Y2AlGaO6 (R-3) | PW91 (remark: doubtful: the cell and its end members may not have kept one structure) | mixing enthalpy with respect to R-3c YAlO3 and R-3c YGaO3 2.407 meV atom⁻¹